CuAu-I-type PdMn by r2SCAN meta-GGA => average Mn vibrational frequency ω_av 185 cm-1, average Pd vibrational frequency ω_av 140 cm-1
rock-salt ErP by HSE06 hybrid DFT => intrinsic Seebeck coefficient at 300 K -6 μV/K, intrinsic Seebeck coefficient at 600 K -11 μV/K, intrinsic Seebeck coefficient at 900 K -14 μV/K
CdIn2SiAs4 (I-42m), at 300 K by r²SCAN+rVV10 => phonon frequency below which 50% of the heat is carried 32 cm-1, phonon frequency below which 90% of the heat is carried 80 cm-1
Na3BN2 (P21/c) by HSE06 hybrid DFT => high-frequency dielectric constant 2.99, index of refraction 1.73, birefringence Δn 0.118, normal-incidence reflectance below the band gap 0.071, electronic polarizability 7.77 Å³ per formula unit